Simulation summary

formula; system; functional; transition-state Bader charge of the reacting Ru atom [e]; transition-state Bader charge of the reacting C atom [e]; transition-state Bader charge of the reacting H atom [e]
clean Ru(0001) surface; "reaction Hf(OtBu)4 → C16H35HfO4* + H* (by C-H scission; Hf(OtBu)4 = tetrakis(tert-butoxo)hafnium) at a full inhibitor layer of bis(dimethylamino)dimethylsilane (bound by SiMe2(NMe2)2 → SiC6H17N2* + ½ H2; 1.9 per nm²), less one molecule per cell,, 1.57 nm² cell"; r2SCAN+rVV10; 0.07; -0.17; -0.05